Calculated properties

compound & symmetry & system & functional & remark & result \\
\hline
orthorhombic ordered Cd0.75Mg0.25O & Pmmm & - & MACE-MPA-0 (machine-learned potential) & - & E_f -1.5 eV/atom \\
orthorhombic BiCuO4 & Cmmm & +1% biaxial (001) strain at constant perpendicular cell length & HISS & doubtful: it relaxed to a cell whose proportions differ from the given one's by over 8% & computed band gap 0.0 eV \\
rhombohedral Al3B2P3As2 & R3m & (0001) in-plane biaxial strain of +0.75% & HSEsol & - & computed band gap 1.1 eV \\
hexagonal MoZr3Nb2N6 & P-6m2 & in the unit cell of HfZr3Nb2N6 & PBEsol & - & density of states within about 0.4 eV of the Fermi energy 0.476 states/eV per atom \\
LuYO4 & Cm & - & HSE06+BSE & doubtful & ground-state direct-exciton binding energy 2.025 eV; lowest bright exciton energy 3.844 eV; 589 nm refractive index with excitonic contributions included 2.012 \\
monoclinic ordered In0.5Ga0.5Sb & Cm & - & optB88-vdW & doubtful: it includes the strain energy of another functional's geometry & E_f -0.1 eV/atom \\
monoclinic Ga2Se3S2 & Cm & - & r²SCAN+D3(BJ) & - & D_calc 4.447 g/cc; mean nearest-neighbour (NN) spacing 2.381 Å; unit-cell edge length a 12.35 Å; lattice parameter b 3.670 Å; unit cell dimension c 8.957 Å; conventional unit cell angle β 125.9 ° \\
trigonal Al3PSb2 & P3m1 & - & HSE06 & - & computed minimum direct band gap 1.003 eV \\
orthorhombic ordered NbAs0.5P0.5 & Imm2 & - & LAK & - & cell volume per atom 17 Å³ per atom \\
monoclinic Rb2H2Te & C2/c & (100) in-plane biaxial strain of -0.8% & r²SCAN & - & cell volume per atom 31 Å³ per atom \\
IrPdCuGa & F-43m & - & rSCAN & - & cell volume per atom 13 Å³ per atom \\
orthorhombic Ba4HfSnO8 & Cmmm & - & PBEsol & - & longitudinal wave speed cL in a polycrystal 5.250 km s⁻¹; polycrystalline shear wave velocity 2.886 km s⁻¹; elastic-constant Debye temperature TD 377.2 K \\